Simulation summary

monoclinic Ba$_2$Ta$_6$O$_{21}$Te$_2$ in C2/m, #12, barium hopping between interstitial positions, ion charge: 2, path: the easiest by HSE06 on a learned potential's paths → diffusion barrier 5.52 eV
tetragonal ZnBa$_2$N$_2$ in I4/mmm, #139, nitrogen self-interstitial, growth conditions most conducive to defect formation by r2SCAN with HSE06 band edges → defect formation energy at mid-gap 2.03 eV
rhombohedral ZnPd$_2$Ba$_2$ in R$\bar{3}$m, #166 by r2SCAN+rVV10 → calculated monolayer energy gap 0.00 eV
GaTa$_2$C MAX phase, (10$\bar{1}$1) face, terminated by a half-occupied layer of C over Ga by r2SCAN → perpendicular relaxation of the outermost carbon atoms away from the slab's central plane -0.17 angstrom
Fe$_{1.5}$W$_{0.5}$B in I4/mcm, #140, chemically disordered alloy by r2SCAN → mean atomic volume 10.1 Å³ per atom
zinc-blende ZnS in F-43m, Ag on Zn's site by HSE06 → total magnetization for charge state q = +1 2 μ_B, total magnetization for charge state q = 0 1 μ_B, total magnetization for charge state q = -1 0 μ_B
Ba3CaSi2 in Ibam, (110) surface, ending in half a plane of Ba over Ba, from the bulk band edges by HSE06 → valence band maximum below the vacuum level 2.04 eV
triclinic BiY$_3$O$_7$ in P$\bar{1}$, #2, yttrium-on-bismuth antisite defect, 1b site (0, 0, 0.5) by r2SCAN with HSE06 band edges (remark: further charges may be stable) → number of singly occupied orbitals in the -1 charge state 1, number of singly occupied orbitals in the -2 charge state 0.00
orthorhombic strontium orthostannate in Cmce, #64, strontium self-interstitial, growth conditions most conducive to defect formation by r2SCAN with HSE06 band edges (remark: further charges may be stable) → defect formation energy at mid-gap 2.00 eV
cubic Sr$_3$BaF$_8$ in Pm$\bar{3}$m, #221, interstitial hydrogen by r2SCAN with HSE06 band edges → FWHM at 300 K of the luminescence from hole capture by a centre of charge -1 0.75 eV
tetragonal In$_3$AgP$_2$Se$_2$ in P$\bar{4}$m2, #115, (001) face, terminated by a half-occupied layer of Ag over Se, from the bulk band edges by r2SCAN+rVV10 → valence band maximum below the vacuum level 5.21 eV
triclinic In$_2$SiS$_3$ in P$\bar{1}$, #2, (010) face, terminated by In over InS$_2$, from the bulk band edges by r2SCAN+rVV10 → E$_{vac}$ − E$_{CBM}$ 3.28 eV